Relaxed structures from a DFT study of an ordered monolayer of the sulfonic acid C10H5F17O3S (R-SO3H → RSO3* + ½ H2, R = 1H,1H,2H,2H-perfluorodecyl) on bare TiN(100)

They can include metastable forms, forms that only their symmetry keeps from distorting, and reference structures, such as a clean host or a free molecule. Many lattices were held, and may come from another functional. Learned potentials proposed many of the starting structures, and made any amorphous part.

A slab (20 C, 34 F, 8 H, 24 N, 6 O, 2 S and 24 Ti atoms), relaxed in rev-vdW-DF2 with the first 24 atoms held:
118
Lattice="4.9708 -3.3138 0 4.9708 7.4561 0 0 0 42" pbc="T T F"
N 2.485 -1.657 1
Ti 4.556 -1.243 1
N 0 0 1
Ti 2.071 0.414 1
N 4.142 0.828 1
Ti 6.213 1.243 1
N 1.657 2.485 1
Ti 3.728 2.9 1
N 5.799 3.314 1
Ti 7.87 3.728 1
N 3.314 4.971 1
Ti 5.385 5.385 1
Ti 2.485 -1.657 3.112
N 4.556 -1.243 3.112
Ti 0 0 3.112
N 2.071 0.414 3.112
Ti 4.142 0.828 3.112
N 6.213 1.243 3.112
Ti 1.657 2.485 3.112
N 3.728 2.9 3.112
Ti 5.799 3.314 3.112
N 7.87 3.728 3.112
Ti 3.314 4.971 3.112
N 5.385 5.385 3.112
N 4.972 -3.31 5.246
Ti 4.553 -1.223 5.245
Ti 2.09 0.418 5.247
Ti 6.196 1.239 5.241
Ti 7.855 3.739 5.233
N 3.312 4.967 5.247
Ti 5.402 5.372 5.214
N 2.489 -1.651 5.253
N 4.143 0.828 5.272
N 1.658 2.485 5.264
Ti 3.731 2.878 5.253
N 5.796 3.307 5.251
Ti 4.964 -3.31 7.243
Ti 3.321 4.976 7.246
N 4.545 -1.264 7.335
N 6.231 1.26 7.323
N 7.889 3.719 7.331
N 5.367 5.389 7.269
N 2.062 0.414 7.353
Ti 4.145 0.822 7.402
Ti 1.667 2.484 7.376
N 3.73 2.907 7.369
Ti 5.802 3.308 7.355
Ti 7.445 5.796 7.361
O 6.484 -0.67 9.441
O 7.109 5.701 9.414
O 4.399 0.663 9.521
O 5.905 3.537 9.457
S 6.027 4.902 10.073
O 4.754 5.601 10.165
S 5.303 -0.26 10.276
O 4.641 -1.383 10.898
H 6.475 1.62 11.07
H 2.869 2.861 11.525
H 7.677 4.125 11.512
C 6.045 0.739 11.57
C 6.69 4.582 11.689
H 2.454 -0.851 11.985
H 5.22 1.048 12.232
H 6.014 3.855 12.163
C 7.106 -0.109 12.275
C 6.787 5.87 12.502
H 1.682 2.313 12.736
H 5.789 6.303 12.665
F 8.319 1.862 12.87
C 2.961 3.93 13.325
F 4.123 3.197 13.519
F 3.746 -2.341 13.674
C 7.417 5.547 13.84
F 3.419 0.187 14.425
F 6.728 4.513 14.452
F 6.268 1.744 14.574
C 7.253 0.806 14.725
C 2.461 -0.712 14.838
F 1.245 -0.088 14.789
F 6.658 -0.378 15.07
F 3.971 5.63 15.469
C 3.261 4.54 15.887
F 4.116 3.497 16.098
F 3.799 -1.992 16.337
C 2.746 -1.125 16.318
F 6.604 5.702 16.804
F 2.273 1.125 16.973
F 4.377 0.431 17.07
F 6.634 2.559 17.074
C 3.079 0.068 17.273
C 7.557 1.574 17.266
F 6.929 0.45 17.716
F 9.019 3.293 18.021
F 4.643 4.508 18.448
C 3.592 5.375 18.381
C 2.862 -0.294 18.785
F 3.204 -1.597 18.991
F 1.537 -0.136 19.069
F 3.744 1.865 19.302
F 4.96 0.086 19.84
C 3.692 0.586 19.776
C 7.936 2.168 19.821
F 6.825 2.963 19.759
F 7.566 0.922 20.236
F 9.244 4.027 20.604
C 8.898 2.748 20.917
F 5.054 5.292 20.974
C 3.095 0.623 21.224
F 2.005 1.441 21.233
F 2.711 -0.639 21.588
F 4.655 2.307 21.914
C 4.087 1.145 22.312
C 8.301 2.8 22.364
F 7.221 3.611 22.41
F 5.059 0.242 22.558
F 7.952 1.575 22.812
F 9.251 3.302 23.19
F 3.405 1.365 23.459

A slab (20 C, 34 F, 8 H, 24 N, 6 O, 2 S and 24 Ti atoms), relaxed in rev-vdW-DF2 with the first 24 atoms held:
118
Lattice="4.9708 -3.3138 0 4.9708 7.4561 0 0 0 42" pbc="T T F"
N 2.485 -1.657 1
Ti 4.556 -1.243 1
N 0 0 1
Ti 2.071 0.414 1
N 4.142 0.828 1
Ti 6.213 1.243 1
N 1.657 2.485 1
Ti 3.728 2.9 1
N 5.799 3.314 1
Ti 7.87 3.728 1
N 3.314 4.971 1
Ti 5.385 5.385 1
Ti 2.485 -1.657 3.112
N 4.556 -1.243 3.112
Ti 0 0 3.112
N 2.071 0.414 3.112
Ti 4.142 0.828 3.112
N 6.213 1.243 3.112
Ti 1.657 2.485 3.112
N 3.728 2.9 3.112
Ti 5.799 3.314 3.112
N 7.87 3.728 3.112
Ti 3.314 4.971 3.112
N 5.385 5.385 3.112
Ti 4.558 -1.228 5.249
N 0.005 0.001 5.244
Ti 2.087 0.422 5.236
N 5.788 3.309 5.247
Ti 7.857 3.725 5.2
Ti 5.389 5.374 5.247
N 2.488 -1.657 5.26
N 6.626 -0.823 5.26
N 4.141 0.831 5.273
Ti 6.199 1.24 5.264
N 8.281 1.654 5.266
Ti 3.722 2.893 5.251
Ti 0.038 -0.001 7.246
N 7.869 3.717 7.2
N 4.559 -1.254 7.349
N 2.06 0.394 7.303
Ti 8.295 1.701 7.331
Ti 5.758 3.304 7.336
Ti 7.467 5.754 7.349
Ti 6.619 -0.794 7.368
Ti 4.112 0.81 7.398
N 6.205 1.246 7.378
N 3.727 2.921 7.351
N 5.387 5.398 7.358
O 7.827 5.075 9.44
O 3.708 0.836 9.543
O 1.785 2.378 9.465
O 6.007 3.403 9.461
O 8.328 2.615 9.641
S 7.392 3.731 9.912
S 2.369 1.165 10.127
O 1.431 0.06 10.218
H 3.414 3.598 11.003
H 4.694 2.563 11.66
C 7.258 3.944 11.665
H 3.756 -1.913 11.77
C 2.699 1.708 11.798
C 3.659 2.894 11.819
H 6.38 4.596 11.785
H 7.05 2.954 12.094
H 1.708 1.969 12.201
H 9.383 3.936 12.198
H 3.079 0.827 12.337
C 8.502 4.591 12.277
F 4.36 4.865 12.895
C 3.578 3.735 13.079
F 7.251 0.861 13.269
C 8.187 4.856 13.735
F 7.151 5.776 13.836
F 4.866 -0.91 13.975
F 5.278 2.493 14.151
F 7.768 3.686 14.333
C 4.045 3.035 14.394
C 4.377 -2.04 14.591
F 0.409 0.343 14.605
F 3.168 2.007 14.631
F 4.951 4.99 15.438
C 4.122 3.935 15.682
F 7.835 1.091 15.925
C 3.959 -1.657 16.069
F 3.544 -0.357 16.074
F 7.897 5.011 16.481
F 6.234 -1.238 16.581
F 5.939 2.804 16.718
C 4.66 3.204 16.969
C 5.117 -1.82 17.098
F 3.886 2.107 17.211
F 0.373 0.158 17.264
F 5.449 5.172 18.075
C 4.654 4.082 18.273
C 4.826 -1.168 18.505
F 5.271 0.121 18.477
F 3.374 4.492 18.505
F 3.482 -1.168 18.746
F 1.846 1.122 19.315
F 6.375 2.773 19.312
C 5.169 3.354 19.568
C 5.536 -1.903 19.688
F 4.868 -3.069 19.939
F 4.273 2.384 19.913
F 6.441 5.108 20.587
C 5.357 4.305 20.801
F 6.548 -0.103 20.888
C 5.589 -1.064 21.01
F 4.248 5.085 20.96
F 4.381 -0.461 21.217
F 2.05 0.657 22.087
F 6.641 2.711 22.065
C 5.598 3.564 22.159
C 0.948 1.413 22.289
F 4.5 2.878 22.547
F 4.888 -2.707 22.626
F 5.879 4.491 23.105
F 6.152 -1.052 23.316

A slab (20 C, 34 F, 8 H, 24 N, 6 O, 2 S and 24 Ti atoms), relaxed in rev-vdW-DF2 with the first 24 atoms held:
118
Lattice="7.4561 5.7992 0 -4.9708 3.3138 0 0 0 42" pbc="T T F"
N 0 0 1
N -2.485 1.657 1
Ti -0.414 2.071 1
N 1.657 2.485 1
Ti 3.728 2.9 1
Ti -2.9 3.728 1
N -0.828 4.142 1
Ti 1.243 4.557 1
N 3.314 4.971 1
Ti 5.385 5.385 1
N 0.829 6.628 1
Ti 2.9 7.042 1
Ti 0 0 3.112
Ti -2.485 1.657 3.112
N -0.414 2.071 3.112
Ti 1.657 2.485 3.112
N 3.728 2.9 3.112
N -2.9 3.728 3.112
Ti -0.828 4.142 3.112
N 1.243 4.557 3.112
Ti 3.314 4.971 3.112
N 5.385 5.385 3.112
Ti 0.829 6.628 3.112
N 2.9 7.042 3.112
Ti -0.399 2.067 5.232
N 1.658 2.497 5.244
Ti 3.728 2.908 5.242
Ti -2.908 3.743 5.197
Ti 1.248 4.566 5.246
Ti 5.386 5.364 5.233
Ti 2.885 7.035 5.238
N 4.971 7.451 5.242
N -0.827 4.143 5.262
N 3.313 4.973 5.257
N 0.824 6.624 5.267
N 2.484 9.108 5.258
N -2.891 3.729 7.211
Ti 4.986 7.435 7.238
N -0.427 2.067 7.349
Ti 1.642 2.515 7.331
Ti -0.85 4.126 7.303
N 5.399 5.405 7.317
N -1.251 6.2 7.316
N 2.911 7.04 7.347
Ti -4.934 3.316 7.351
N 1.225 4.559 7.388
Ti 3.294 4.971 7.366
Ti 0.825 6.638 7.384
O -4.28 3.314 9.444
O 1.657 2.27 9.46
O 3.444 4.805 9.456
O 0.632 6.912 9.502
O -1.806 3.656 9.715
S -3.169 4.176 9.939
S 4.757 4.645 10.157
O 5.41 5.916 10.399
H -0.557 1.448 11.401
H -1.073 6.253 11.522
C 4.357 3.914 11.738
C -3.429 4.204 11.693
H 0.479 2.756 12.044
H -3.504 3.14 11.967
C 0.283 1.675 12.078
H 2.44 4.88 12.112
H -2.523 4.619 12.155
H 0.358 7.076 12.234
C 3.454 4.847 12.544
H 3.866 5.867 12.532
F 6.79 5.785 13.448
C -0.111 1.254 13.481
F -2.392 1.87 13.771
F -0.893 3.493 13.837
C 3.366 4.392 13.99
F 2.887 3.094 14.052
C -1.134 2.196 14.21
F 1.012 1.159 14.274
F 1.138 5.033 14.445
F 2.693 6.6 14.547
F 4.615 4.381 14.57
C 2.421 5.294 14.85
C -1.079 2.108 15.777
F -1.179 0.788 16.112
F -3.407 2.479 16.184
F 0.134 2.583 16.182
F -2.051 4.236 16.189
C 2.536 5.111 16.406
C -2.174 2.927 16.55
F 2.436 3.781 16.693
F 3.771 5.543 16.794
F 0.22 5.439 16.891
F 1.538 7.22 16.885
C 1.455 5.904 17.232
C -2.064 2.824 18.118
F -2.195 1.514 18.471
F -4.387 3.243 18.524
F -0.832 3.257 18.512
F 1.959 1.665 18.557
C 1.606 5.786 18.796
C -3.143 3.664 18.895
F 1.495 4.472 19.141
F 2.845 6.225 19.16
F 5.63 4.617 19.28
F -0.71 6.19 19.256
C 0.539 6.613 19.608
C -3.041 3.556 20.456
F -3.178 2.253 20.831
F -0.396 0.686 20.924
F -1.818 4 20.865
F 0.98 2.389 20.999
C 0.858 1.07 21.244
C 0.668 6.492 21.167
F 0.539 5.186 21.537
F 1.898 6.934 21.559
F 3.324 3.581 21.711
F 4.665 5.317 21.718
C 4.579 3.997 21.981
F 1.05 0.854 22.568
F 4.823 3.803 23.299

A slab (20 C, 34 F, 8 H, 28 N, 6 O, 2 S and 28 Ti atoms), relaxed in rev-vdW-DF2 with the first 28 atoms held:
126
Lattice="-5.7992 7.4561 0 -5.7992 -3.3138 0 0 0 42" pbc="T T F"
Ti -6.214 -1.243 1
N -4.142 -0.829 1
Ti -2.071 -0.414 1
N 0 0 1
N -6.628 0.828 1
Ti -4.557 1.243 1
N -2.485 1.657 1
N -9.113 2.485 1
Ti -7.042 2.9 1
N -4.971 3.314 1
Ti -2.9 3.728 1
Ti -9.527 4.556 1
N -7.456 4.971 1
Ti -5.385 5.385 1
N -6.214 -1.243 3.112
Ti -4.142 -0.829 3.112
N -2.071 -0.414 3.112
Ti 0 0 3.112
Ti -6.628 0.828 3.112
N -4.557 1.243 3.112
Ti -2.485 1.657 3.112
Ti -9.113 2.485 3.112
N -7.042 2.9 3.112
Ti -4.971 3.314 3.112
N -2.9 3.728 3.112
N -9.527 4.557 3.112
Ti -7.456 4.971 3.112
N -5.385 5.385 3.112
Ti -6.23 -1.265 5.218
Ti -2.06 -0.418 5.234
Ti -8.698 0.418 5.232
N -6.622 0.829 5.245
Ti -4.538 1.245 5.231
Ti -7.057 2.914 5.209
Ti -9.53 4.545 5.24
Ti -5.385 5.398 5.244
N -4.143 -0.832 5.252
N -2.487 1.656 5.257
N -9.117 2.483 5.259
N -4.973 3.317 5.255
N -7.458 4.975 5.258
N -5.797 7.453 5.261
Ti -6.615 0.832 7.248
N -6.205 -1.231 7.281
Ti -4.149 -0.823 7.256
N -2.089 -0.426 7.339
N -7.03 2.896 7.252
Ti -4.965 3.307 7.263
N -9.538 4.565 7.343
N -8.691 0.413 7.351
N -4.56 1.242 7.376
Ti -2.488 1.663 7.356
Ti -9.112 2.479 7.359
Ti -7.458 4.974 7.352
N -5.378 5.377 7.376
Ti -5.802 7.444 7.367
O -0.226 0.171 9.49
O -2.176 1.689 9.472
O -8.74 2.556 9.451
O -7.478 4.678 9.496
O -6.299 2.54 9.927
S -7.554 3.279 10.018
S -6.636 -1.912 10.085
O -5.723 -0.778 10.115
H -2.614 -0.638 11.361
H -8.714 1.394 11.661
C -7.98 3.448 11.736
H -8.898 4.052 11.741
H -3.397 0.906 11.79
C -1.211 0.996 11.784
C -2.536 0.255 12.003
H -0.35 0.408 12.133
H -7.169 4.012 12.219
H -7.005 -1.351 12.308
C -8.206 2.068 12.37
H -7.253 1.61 12.674
F -10.331 2.739 13.164
F -4.193 -1.881 13.29
C -2.545 -0.188 13.458
F -4.164 3.349 13.538
C -9.104 2.244 13.576
F -7.377 6.296 13.628
F -4.874 0.166 13.803
C -3.885 -0.757 14.016
F -2.202 0.875 14.276
F -8.552 3.174 14.434
C -3.576 4.256 14.389
F -8.165 0.441 14.782
F -5.682 4.96 15.236
F -5.339 -2.982 15.43
C -3.849 -1.118 15.553
F -5.428 2.255 15.656
C -4.491 4.443 15.652
F -8.578 5.529 15.781
F -6.196 -0.993 15.929
C -5.131 -1.825 16.121
F -3.677 0.042 16.252
F -9.673 2.02 16.484
C -4.796 3.146 16.477
F -3.611 2.622 16.899
F -6.89 3.93 17.323
F -6.563 6.768 17.558
C -5.033 -2.171 17.657
C -5.706 3.395 17.738
F -6.623 1.187 17.786
F -9.776 4.446 17.846
F -1.574 1.3 18.123
F -4.81 -1.017 18.35
C -0.511 0.456 18.259
C -6.027 2.118 18.59
F -5.067 4.285 18.552
F -4.853 1.615 19.072
F -8.188 2.817 19.346
F -7.927 5.869 19.713
C -0.386 0.08 19.778
C -6.983 2.379 19.806
F -5.198 6.612 19.939
F -7.853 0.143 19.988
C -1.69 -0.515 20.411
F -5.863 -2.122 20.502
F -2.673 0.408 20.459
F -6.436 3.334 20.615
C -7.275 1.132 20.704
F -6.145 0.665 21.279
F -8.131 1.509 21.684
F -7.206 6.547 21.675

A slab (20 C, 34 F, 8 H, 28 N, 6 O, 2 S and 28 Ti atoms), relaxed in rev-vdW-DF2 with the first 28 atoms held:
126
Lattice="-5.7992 7.4561 0 -5.7992 -3.3138 0 0 0 42" pbc="T T F"
Ti -6.214 -1.243 1
N -4.142 -0.829 1
Ti -2.071 -0.414 1
N 0 0 1
N -6.628 0.828 1
Ti -4.557 1.243 1
N -2.485 1.657 1
N -9.113 2.485 1
Ti -7.042 2.9 1
N -4.971 3.314 1
Ti -2.9 3.728 1
Ti -9.527 4.556 1
N -7.456 4.971 1
Ti -5.385 5.385 1
N -6.214 -1.243 3.112
Ti -4.142 -0.829 3.112
N -2.071 -0.414 3.112
Ti 0 0 3.112
Ti -6.628 0.828 3.112
N -4.557 1.243 3.112
Ti -2.485 1.657 3.112
Ti -9.113 2.485 3.112
N -7.042 2.9 3.112
Ti -4.971 3.314 3.112
N -2.9 3.728 3.112
N -9.527 4.557 3.112
Ti -7.456 4.971 3.112
N -5.385 5.385 3.112
Ti -6.208 -1.26 5.236
N -6.629 0.827 5.237
Ti -4.537 1.244 5.192
N -2.475 1.656 5.248
N -9.116 2.481 5.245
Ti -7.05 2.911 5.238
Ti -2.915 3.725 5.228
Ti -9.534 4.553 5.222
N -4.139 -0.827 5.259
Ti -2.066 -0.415 5.256
N -4.98 3.315 5.263
N -7.458 4.974 5.273
Ti -5.385 5.393 5.25
N -5.799 7.452 5.276
Ti -6.645 0.83 7.227
N -4.556 1.252 7.209
Ti -4.162 -0.776 7.337
Ti -2.445 1.667 7.329
Ti -9.108 2.436 7.326
Ti -4.984 3.282 7.32
N -9.521 4.565 7.253
Ti -7.483 4.973 7.32
N -6.21 -1.229 7.364
N -2.062 -0.417 7.378
N -7.045 2.89 7.359
N -2.9 3.723 7.357
Ti -11.567 4.152 7.376
N -5.402 5.367 7.367
O -9.204 2.553 9.44
O -4.458 -0.099 9.487
O -2.681 1.613 9.498
O -10.955 4.283 9.539
O -5.029 2.341 9.658
O -8.521 4.882 9.827
S -4.057 1.26 9.944
S -9.588 3.889 9.993
H -5.127 5.088 11.395
H -5.577 -0.406 11.627
C -3.989 1.078 11.721
C -9.766 3.6 11.738
H -6.103 6.516 11.827
H -3.136 0.406 11.908
C -5.156 5.992 12.025
H -6.125 1.213 12.143
H -3.78 2.071 12.147
H -8.808 3.164 12.06
C -5.308 0.48 12.226
H -9.883 4.586 12.211
F -6.558 3.714 13.302
C -5.089 5.571 13.479
F -6.595 -1.828 13.612
C -5.17 0.062 13.675
F -4.034 4.696 13.663
F -7.436 5.706 13.749
F -4.137 -0.85 13.811
F -7.536 0.154 13.932
C -6.378 4.879 14.015
C -6.453 -0.621 14.254
F -10.64 3.358 14.274
F -4.847 1.152 14.453
F -7.855 2.691 15.468
C -6.363 4.545 15.548
F -2.121 0.571 15.723
C -6.459 -0.837 15.807
F -5.324 3.695 15.783
F -8.727 4.701 15.85
C -7.669 3.88 16.11
F -5.35 -1.555 16.158
F -2.998 2.549 16.217
F -6.153 5.708 16.23
F -6.402 0.398 16.384
C -1.914 1.74 16.394
F -9.268 1.892 17.574
C -7.626 3.64 17.664
F -3.928 0.382 17.889
C -1.774 1.405 17.93
F -6.575 2.821 17.968
F -1.047 0.258 18.063
F -9.934 3.922 18.176
C -8.923 3.01 18.275
F -7.444 4.849 18.266
F -6.91 -0.896 18.557
C -3.145 1.196 18.656
F -3.764 2.406 18.789
F -8.081 1.42 19.847
C -8.763 2.598 19.785
F -2.859 -0.798 19.942
F -5.131 4.882 19.856
C -3.007 0.549 20.082
F -5.385 0.481 20.374
C -10.117 2.402 20.542
F -8.056 3.549 20.465
F -1.908 1.051 20.719
F -10.747 3.583 20.725
C -4.238 0.793 21.015
F -4.293 2.08 21.422
F -4.063 5.174 21.755
F -4.121 0.004 22.107

A slab (20 C, 34 F, 8 H, 28 N, 6 O, 2 S and 28 Ti atoms), relaxed in rev-vdW-DF2 with the first 28 atoms held:
126
Lattice="-5.7992 7.4561 0 -5.7992 -3.3138 0 0 0 42" pbc="T T F"
Ti -6.214 -1.243 1
N -4.142 -0.829 1
Ti -2.071 -0.414 1
N 0 0 1
N -6.628 0.828 1
Ti -4.557 1.243 1
N -2.485 1.657 1
N -9.113 2.485 1
Ti -7.042 2.9 1
N -4.971 3.314 1
Ti -2.9 3.728 1
Ti -9.527 4.556 1
N -7.456 4.971 1
Ti -5.385 5.385 1
N -6.214 -1.243 3.112
Ti -4.142 -0.829 3.112
N -2.071 -0.414 3.112
Ti 0 0 3.112
Ti -6.628 0.828 3.112
N -4.557 1.243 3.112
Ti -2.485 1.657 3.112
Ti -9.113 2.485 3.112
N -7.042 2.9 3.112
Ti -4.971 3.314 3.112
N -2.9 3.728 3.112
N -9.527 4.557 3.112
Ti -7.456 4.971 3.112
N -5.385 5.385 3.112
Ti -6.229 -1.262 5.204
Ti -2.057 -0.416 5.239
N -6.628 0.828 5.246
Ti -4.543 1.256 5.233
N -9.112 2.484 5.245
Ti -7.022 2.915 5.226
Ti -2.917 3.715 5.234
Ti -9.524 4.559 5.235
Ti -5.406 5.385 5.232
N -4.142 -0.826 5.252
N -2.488 1.653 5.256
N -4.97 3.317 5.261
N -11.593 4.14 5.258
N -7.462 4.971 5.265
N -6.209 -1.236 7.243
Ti -6.616 0.819 7.243
Ti -9.115 2.486 7.233
Ti -4.139 -0.825 7.256
N -2.081 -0.424 7.348
N -7.051 2.873 7.326
N -5.376 5.408 7.327
Ti -5.799 -3.307 7.359
N -8.691 0.429 7.363
N -4.559 1.236 7.369
Ti -2.498 1.663 7.357
Ti -4.97 3.313 7.371
N -9.525 4.556 7.361
Ti -7.457 4.965 7.379
O -5.89 -2.959 9.481
O -2.169 1.683 9.452
O -5.147 3.509 9.452
O -7.309 4.733 9.477
O -5.799 -0.512 9.893
S -6.584 -1.744 10.016
H -7.38 2.002 10.203
S -6.241 4.074 10.301
C -6.987 2.616 11.031
H -2.623 -0.144 11.302
O -5.758 4.92 11.364
H -6.136 2.083 11.486
H -9 3.282 11.582
C -1.033 1.299 11.749
H -7.326 -1.088 12.08
C -1.865 0.054 12.077
C -8.058 2.973 12.062
H -5.831 -2.053 12.196
F -8.856 0.724 12.242
H -7.022 6.622 12.164
H -7.701 3.793 12.704
C -8.334 1.781 12.962
F -3.785 -1.727 13.134
F -3.634 1.21 13.15
C -2.593 0.324 13.377
F -7.15 1.334 13.516
F -10.385 2.78 13.655
C -3.179 -0.933 14.084
C -9.292 2.121 14.148
F -4.95 3.564 14.248
F -1.742 0.921 14.287
F -5.41 -0.303 14.53
F -7.938 5.811 14.606
F -8.604 2.985 14.962
C -4.001 4.207 14.99
C -4.247 -0.584 15.185
F -2.955 3.36 15.21
F -5.035 -2.779 15.596
F -3.832 0.529 15.858
C -4.538 -1.689 16.249
F -5.658 5.443 16.157
C -4.62 4.585 16.385
F -6.04 2.668 16.457
F -6.646 -0.659 16.791
F -9.171 5.432 16.872
F -9.466 1.899 17.133
C -5.159 3.372 17.225
C -5.564 -1.257 17.361
F -1.258 0.204 17.541
F -4.104 2.572 17.558
C -6.082 -2.457 18.238
F -4.943 -0.354 18.174
F -6.964 4.556 18.267
F -10.856 4.13 18.477
F -7.085 1.707 18.636
C -5.879 3.78 18.563
F -5.009 4.504 19.326
F -7.541 -0.98 19.42
C -6.376 2.566 19.423
C -6.665 -2.007 19.62
F -2.731 -0.211 19.769
F -5.292 1.914 19.938
F -8.47 3.473 20.208
F -5.64 -1.579 20.414
C -1.619 0.193 20.415
C -7.304 2.937 20.627
F -6.611 6.583 20.615
F -7.578 1.801 21.312
F -6.691 3.806 21.462
F -1.978 0.694 21.619

A slab (10 C, 17 F, 4 H, 16 N, 3 O, 1 S and 16 Ti atoms), relaxed in rev-vdW-DF2 with the first 16 atoms held:
67
Lattice="5.7992 3.3138 0 -4.9708 3.3138 0 0 0 42" pbc="T T F"
N 0 0 1
N -2.485 1.657 1
Ti -0.414 2.071 1
N 1.657 2.485 1
Ti 3.728 2.9 1
Ti -2.9 3.728 1
N -0.828 4.142 1
Ti 1.243 4.556 1
Ti 0 0 3.112
Ti -2.485 1.657 3.112
N -0.414 2.071 3.112
Ti 1.657 2.485 3.112
N 3.728 2.9 3.112
N -2.9 3.728 3.112
Ti -0.828 4.142 3.112
N 1.243 4.557 3.112
N -2.485 1.657 5.25
Ti -0.398 2.093 5.222
Ti 3.715 2.878 5.238
Ti -2.889 3.748 5.239
Ti 1.233 4.538 5.232
N 1.659 2.486 5.256
N -0.829 4.143 5.26
N 0.829 6.627 5.251
Ti 5.794 3.313 7.249
Ti 3.313 4.966 7.245
N -0.422 2.058 7.287
N 1.254 4.574 7.34
Ti 1.665 2.483 7.363
N 3.735 2.907 7.383
N -2.908 3.714 7.367
Ti -0.832 4.143 7.371
O 1.408 2.556 9.462
O -0.668 3.896 9.495
S 0.063 2.736 10.099
O -0.72 1.512 10.175
H 1.805 4.799 11.024
C 0.456 3.234 11.762
H 0.33 5.415 11.821
C 1.096 4.625 11.85
H 1.135 2.444 12.118
H -0.481 3.174 12.33
F -2.872 3.44 12.6
F 3.054 3.969 13.013
C 1.883 4.691 13.148
C -3.546 2.812 13.625
F 0.259 0.178 13.841
F 1.161 4.104 14.173
F -1.737 5.027 14.524
F -1.442 2.312 14.614
C -2.652 2.873 14.919
C -2.387 4.31 15.489
F 1.387 1.591 15.759
F 2.548 5.448 15.898
F 4.47 3.135 16.384
F -0.349 3.679 16.58
C -1.525 4.33 16.808
C 3.78 2.453 17.346
F 2.608 3.104 17.603
F -2.222 3.667 17.778
F -0.19 1.342 18.33
F 0.878 5.196 18.409
C -0.327 5.786 18.655
C -0.859 0.585 19.227
F 3.801 4.533 19.577
F -0.971 5.088 19.636
F -0.088 0.445 20.331

A slab (10 C, 17 F, 4 H, 16 N, 3 O, 1 S and 16 Ti atoms), relaxed in rev-vdW-DF2 with the first 16 atoms held:
67
Lattice="4.9708 -3.3138 0 3.3138 4.9708 0 0 0 42" pbc="T T F"
N 2.485 -1.657 1
Ti 4.556 -1.243 1
N 0 0 1
Ti 2.071 0.414 1
N 4.142 0.828 1
Ti 6.213 1.243 1
N 1.657 2.485 1
Ti 3.728 2.9 1
Ti 2.485 -1.657 3.112
N 4.556 -1.243 3.112
Ti 0 0 3.112
N 2.071 0.414 3.112
Ti 4.142 0.828 3.112
N 6.213 1.243 3.112
Ti 1.657 2.485 3.112
N 3.728 2.9 3.112
Ti 4.57 -1.252 5.247
Ti 2.057 0.426 5.232
N 5.799 3.312 5.248
N 6.627 -0.826 5.257
N 4.143 0.829 5.253
Ti 6.227 1.232 5.258
N 8.283 1.656 5.259
Ti 3.712 2.909 5.251
N 4.538 -1.234 7.348
N 2.083 0.409 7.285
Ti 4.138 0.827 7.266
Ti 5.805 3.304 7.254
Ti 6.624 -0.812 7.369
N 6.209 1.249 7.406
N 3.739 2.891 7.373
Ti 3.321 4.965 7.37
O 0.333 0.104 9.483
O 1.558 2.251 9.495
O 2.745 0.161 10.07
S 1.472 0.876 10.077
H 3.884 -2.286 11.163
C 1.012 1.087 11.791
C 4.488 -1.951 12.02
H 4.291 -0.88 12.174
H 1.317 0.134 12.246
H 1.661 1.881 12.186
F 5.055 2.209 12.699
F 7.489 0.873 12.986
C 7.373 2.233 13.242
C 5.915 2.497 13.729
F 2.503 -1.134 14.009
F 4.906 -2.459 14.294
F 3.116 1.666 14.613
F 5.493 0.345 14.65
C 5.472 1.671 14.992
C 4.043 2 15.561
F 3.962 3.339 15.805
F 6.378 1.887 15.988
F 1.354 1.065 16.509
F 3.858 -0.103 16.694
C 3.703 1.239 16.902
C 2.25 1.493 17.442
F 2.086 2.837 17.631
F 4.583 1.645 17.862
F 4.505 -2.729 18.448
F 2.055 -0.575 18.633
C 1.915 0.773 18.793
C 5.432 -2.29 19.324
F 5.222 -0.977 19.567
F 2.773 1.198 19.765
F 0.315 0.343 20.485

A slab (10 C, 17 F, 4 H, 16 N, 3 O, 1 S and 16 Ti atoms), relaxed in rev-vdW-DF2 with the first 16 atoms held:
67
Lattice="4.9708 -3.3138 0 3.3138 4.9708 0 0 0 42" pbc="T T F"
N 2.485 -1.657 1
Ti 4.556 -1.243 1
N 0 0 1
Ti 2.071 0.414 1
N 4.142 0.828 1
Ti 6.213 1.243 1
N 1.657 2.485 1
Ti 3.728 2.9 1
Ti 2.485 -1.657 3.112
N 4.556 -1.243 3.112
Ti 0 0 3.112
N 2.071 0.414 3.112
Ti 4.142 0.828 3.112
N 6.213 1.243 3.112
Ti 1.657 2.485 3.112
N 3.728 2.9 3.112
N 2.491 -1.656 5.245
Ti 3.714 2.895 5.213
Ti 4.568 -1.241 5.264
N 6.622 -0.83 5.251
N 0.001 -0.001 5.268
Ti 2.07 0.426 5.259
N 4.143 0.827 5.268
Ti 6.216 1.23 5.259
Ti 2.531 -1.649 7.247
N 3.728 2.897 7.225
Ti 6.567 -0.839 7.344
N 4.549 -1.245 7.42
N 2.077 0.404 7.371
Ti 4.139 0.877 7.354
N 6.215 1.255 7.373
Ti 3.334 4.924 7.35
O 1.817 2.535 9.525
O 4.122 1.665 9.579
O 3.68 4.149 9.568
S 3.217 2.787 9.949
H 5.316 3.484 11.464
C 3.26 2.817 11.737
H 2.706 3.72 12.036
H 5.16 1.848 12.15
H 2.738 1.921 12.104
C 4.733 2.862 12.162
F 3.873 -1.052 13.098
F 1.265 -0.157 13.509
C 4.906 3.468 13.538
C 3.064 -1.631 14.048
F 6.674 2.001 14.11
F 4.068 2.87 14.451
F 5.732 -0.869 14.998
F 3.207 0.374 15.306
C 3.383 -0.975 15.435
C 4.842 -1.246 15.964
F 4.97 -2.586 16.192
F 2.499 -1.452 16.356
F 2.584 2.896 16.888
F 5.107 0.861 17.058
C 5.201 -0.48 17.292
C 6.645 -0.779 17.839
F 1.787 1.194 18.077
F 4.294 -0.83 18.251
F 4.415 3.45 18.805
F 6.891 1.319 18.974
C 7.009 -0.028 19.166
C 3.491 3.025 19.69
F 3.692 1.712 19.941
F 6.149 -0.415 20.152
F 3.651 3.712 20.846
